First-principles data

crystal	space group	case	method	result
Sb2S7	P-1	-1% biaxial strain in the (001) plane	PET-MAD-S 1.6+D3(BJ) (machine-learned potential)	cell volume per atom 26 Å³/atom
LaNbO6SrZn	P1	-	MACE-MPA-0 (machine-learned potential)	lowest zone-centre optic mode frequency (negative when imaginary) 40.71 1/cm
Ag2BaPbZn	Imm2	-	PET-MAD-S 1.6 (machine-learned potential)	modulus of rigidity (Hill average) 16.33 GPa; Young's modulus E in the Hill approximation 43.57 GPa; Poisson's ratio (Hill) 0.334; polycrystalline longitudinal sound velocity 2.860 km/s; transverse sound velocity vt of the polycrystalline aggregate 1.428 km/s; Debye temperature from elastic constants 161.1 K
C20H14N2	P-1	at a pressure of 2 GPa	vdW-DF2	hole eff. mass (directional harmonic avg.) 2.754 m₀